Computed values

Within LDA, MnCoNi$_2$ (Pmmm, orthorhombic) (+1.5% [010] uniaxial strain) is found to have a net magnetic moment μ of 1.35 μB per atom.

Within PBEsol+U, ScBi2FeO6 (R3) (+2.4% uniaxial strain along [0001], other dimensions held) is found to have a net magnetic moment μ of 0.50 μB per atom.

MnFeNi2 (Pmmm) (+2% biaxial strain in the (001) plane, other dimensions held) was studied in LDA (VWN), where its net magnetic moment μ equals 0.00 μB per atom.

YBaCuRuO$_5$ (P4mm, tetragonal) was studied in PBEsol, where its net magnetic moment μ equals 0.04 μB per atom.

A nanosheet of FeTe was studied in WC, where its net magnetic moment μ equals 1.18 μB per atom.

sidorenkite (Na$_3$MnCPO$_7$) (-1% [001] uniaxial strain) was studied in PBEsol, where its net magnetic moment μ equals 0.38 μB per atom.

CrFeZnAl (P4mm, tetragonal) was studied in PBE+rVV10L, where its net magnetic moment μ equals 1.20 μB per atom.

TaVSe5 (I4mm) (on the lattice of TaNbSe5) was studied in optB86b-vdW, where its net magnetic moment μ equals 0.12 μB per atom.